Simulation summary

Within r²SCAN, orthorhombic Pbcn HfO$_2$ (polar-phase (001) in-plane lattice, ε$_∥$ = -1%, this phase in its lowest-energy epitaxial orientation) (remark: not checked against measurements) is found to have an energy relative to the polar Pca21 film of 14.4 meV per formula unit.